Simulation summary

DFT-r2SCAN predicts that MgCdS2 in C2/m has a splitting of the top two valence bands of 0.01 eV.